DFT results

## hexagonal boron nitride, (Al(B)–B(N)) defect complex, at the measured lattice, charge +1, spin 1/2, about Cs symmetry, nucleus: B with 2 B at 1.59 to 1.60 Å, part of the defect and with the most spin
DD-PBE0 on HSE06 geometries results
a_iso(¹¹B): 194 MHz
¹¹B anisotropic hyperfine constant b (A∥ = a + 2b): 28.9 MHz
¹¹B nuclear quadrupole coupling eQV_zz/h: -6.24 MHz
N↑ − N↓ in the atom's Voronoi cell: 0.498 electrons